According to r2SCAN on r2SCAN+rVV10 geometries, an F atom (in F3S; bonded to S; F-S 1.56 Å; one of 2 alike) of reacted SF6 (split into F3S (on N), F (on N) and 2 × F (on Ga)) on bare GaN(10-10) (coverage 1.01 per nm²) (remark: other products may be lower) has a Bader charge of F (ground state) of -0.67 e and a range of the initial-state F 1s shifts over the like atoms (highest less lowest) of 0.06 eV.

According to PBEsol on r2SCAN geometries, the point defect Zr_Os in cubic OsAl (space group Pm-3m) (Δμi ≤ 0 and vacancy E_f ≥ 0 as the only bounds on the rich limits, no limits from other compounds) (remark: not checked against measurements) has a solution energy (Os-rich, Zr from bulk Zr) of 0.17 eV and a solution energy (Al-rich, Zr from bulk Zr) of -0.54 eV.

At the RPBE//r2SCAN+rVV10 level, the removal of one surface atom as GeH2(g) on Ge(100)-(2×1), with one H on each dimer atom, after adsorbing 1.6 HCl per nm² (1.28 nm² cell) (remark: not checked against measurements; a rebuilt layer, which a real surface needn't reach; an upper bound) shows a removal energy (at the easiest site found, with any ligands taken from the surface) of 2.67 eV.

According to rev-vdW-DF2, solid W(C11H19N2)2(NtBu)O (C11H19N2 has SMILES CC(C)(C)c1cc(C(C)(C)C)[n-]n1) (hypothetical molecular crystal isostructural with its molybdenum counterpart, space group P-1, 2 formula units per primitive cell) has a mean W-O bond length of 1.747 Å, a mean W-N bond length of 2.112 Å, a shortest intermolecular C-H contact of 2.64 Å, a shortest intermolecular N-H contact of 2.55 Å and a shortest intermolecular H-H contact of 2.16 Å.

According to HSE06 ΔSCF on r2SCAN+rVV10 geometries, a surface Hf atom (bonded to 6 O, and to N of the adsorbate; 1.8 Å below the adsorbate-free surface's top heavy atom) beside intact adsorbed SiH3(NMe2) on hydroxylated m-HfO₂(-111) with terminal and bridging OH coverages of 2.3 and 2.3 nm⁻² (adsorbed at an areal density of 0.76/nm²) (remark: its lab check passed, but had no case like this; less sure for a transition metal in a compound) has a core-level Hf 4f7/2 binding-energy shift (relative to the substrate's own line) of 0.12 eV.

According to r2SCAN+rVV10, the reaction Ta-O + CH3OH → Ta-OCH3 + H-O of one molecule with one Ta-O bond in Ta₂O₅ glass (one representative site, d(Ta–O) = 1.84 Å, ∠Ta–O–Ta = 145°, attacked Ta bound to 6 O, leaving O to 2 Ta) (remark: barely checked against measurements; a learned potential made the glass; other bonds change too; probably about 0.2 eV too low, to judge by coupled cluster on molecules; the search is unsure in glasses with a metal; includes the molecule's move from another atom, where it may react more easily; the attacked bond doesn't fully break; a higher saddle may lie on the way; the search may have missed a lower form) has an activation barrier (from the molecule's lowest state beside the bond) of 1.37 eV.

According to r2SCAN+rVV10, the etch step (*N)2(*NH)SiF + HCl(g) → (*N)2SiClF···*NH2 (HCl adding across the Si-N back bond (to *NH)) on β-Si3N4(0001) with 6.0 NH2 and 6.0 NH per nm² (1.50 nm² cell) (remark: a proton is already shared or passed in the adsorbed state) has a zero-point correction to the adsorption energy before reaction of 0.15 eV.

At the PBEsol on r2SCAN+rVV10 geometries level, perovskite CaTiO3 with 1 W for Ti and 1 Ca vacancy in 8 formula units (lowest arrangement found, stress-free, space group P1, pseudocubic axes a ≤ b ≤ c) (remark: not checked against measurements) shows a mean Born effective charge of Ca along a of 2.44 e, a mean Born effective charge of Ca along b of 2.43 e, a mean Born effective charge of Ca along c of 2.48 e, a mean Born effective charge of Ti along a of 6.95 e, a mean Born effective charge of Ti along b of 6.76 e and a mean Born effective charge of Ti along c of 6.88 e.

According to transition-state theory on RPBE with PBEsol's prefactor, a lone copper adatom at a B step on Cu(111) whose edge has ruthenium in every second site (remark: the same calculation in r2SCAN+rVV10 missed its lab check on barriers; the added element's arrangement is assumed) has a rate per path of hopping along the step's foot (25 °C) of 1.4e+07 s⁻¹ and a rate per path of hopping along the step's foot (100 °C) of 1.6e+08 s⁻¹.

At the optB88-vdW//rev-vdW-DF2 level, SiH₃CH₃ adsorbed on Si-terminated IrSi(011) (axes b < a < c) with 8.9 Cl per nm² adsorbed beforehand (lateral cell area: 1.57 nm²) (remark: the same calculation in rev-vdW-DF2 missed its lab check on clean surfaces; it may split as it lands) shows a change in adsorption energy from the clean surface (positive if weaker) of 0.04 eV.

At the HSE06 hybrid DFT level, the point defect Cu_Mg in B1 magnesia (net magnetization 2 μB (q = +1), 1 μB (q = 0)) (remark: such barriers missed their lab check, and real ones can be far lower) shows a classical capture barrier from the configuration-coordinate curves (hole capture at charge 0) of 0.02 eV and a Marcus capture barrier (hole capture at charge 0) of 0.01 eV.

At the DFT (PBEsol) level, P21/c ZrO₂ (epitaxially strained to the (101) plane of the polar phase at -3% biaxial strain, in its own lowest-energy orientation) (remark: not checked against measurements; the monoclinic phase is strongly distorted) shows an energy relative to the polar Pca21 film of -10.6 meV per formula unit.

According to r2SCAN on r2SCAN+rVV10 geometries, a C atom (bonded to H, 2 C and Mg, and to Mo of the surface; one of 2 alike) of intact adsorbed MgCp2 on bare Mo(110) surface (adsorbed at an areal density of 0.89/nm²) (remark: partly dissociated, with a bond stretched by over 18%) has a Bader charge of C (ground state) of -0.41 e, a Bader charge of C (with the core hole, counting its charge) of -1.24 e and an adsorbate's gain of Bader electrons with the core hole (which overstates the charge transfer) of 0.90.

At the PW6B95-D3(BJ)//ωB97X-D3(BJ) level, the formation of Mo(N(CH₃)₂)3(SiHCl₂) and HN(CH₃)₂ from Mo(N(CH₃)₂)4 and SiH₂Cl₂ in the gas phase (remark: not checked against measurements; part of the path wasn't followed, so the barrier may be higher) shows a transition-state enthalpy at 298 K (relative to the separated reactants, singlet path, step 1 of 2) of 76.9 kJ/mol.

According to HSE06 hybrid DFT, the point defect K_In in cubic ordered In₀.₇₅Al₀.₂₅As (space group P-43m) (alloy with ordered site occupancies) has a distance from the K atom to its nearest neighbour, As (charge 0) of 2.96 Å, a displacement of the K atom from the lattice site (charge 0) of 0.85 Å, a distance from the K atom to its nearest neighbour, As (charge -1) of 2.88 Å, a displacement of the K atom from the lattice site (charge -1) of 0.75 Å, a distance from the K atom to its nearest neighbour, As (charge -2) of 2.97 Å and a displacement of the K atom from the lattice site (charge -2) of 0.86 Å.

At the G0W0 from r2SCAN + r2SCAN relaxation energies level, the point defect Siᵢ in CuAu-I Ga₀.₅Al₀.₅As (alloy with ordered site occupancies) (remark: a lower state may be missing; a charge may not be stable; not converged with the cell's size; not checked against measurements) shows a transition level above valence band (0/-1) of 1.86 eV and a transition level above valence band (-1/-2) of 1.83 eV.